Simulation summary

Zr4C3O [Pm-3m] was studied in DFT-r2SCAN (remark: doubtful: the cell and its end members may not have kept one structure), where its mixing enthalpy with respect to Fm-3m ZrC and Fm-3m ZrO equals -129.4 meV atom⁻¹.